Simulation summary

At the r²SCAN level, the (11-20) surface of LaAlWO6 in P312 (7.6 Å film) shows an E_vac − E_VBM of 6.9 eV. At the r²SCAN level, the (001) face of TaNi in P4/nmm, tetragonal (thickness t = 17.3 Å) shows a surface energy of 3.5 J m-2.